Calculated properties

When RaPbCl6 (R-3) is calculated with HSE06, the calculated band gap is 2.6 eV. We ran vdW-DF3-opt1 on W5Ni4 (I4/mmm) and found that its calculated band gap is 0.0 eV. When Y3NiZn2Al3 (P-62m) (-1% uniaxial strain along [0001]) is calculated with LDA, the calculated band gap is 0.0 eV. When Y2ReRu2 (Immm) is calculated with HSE06, the calculated band gap is 0.0 eV.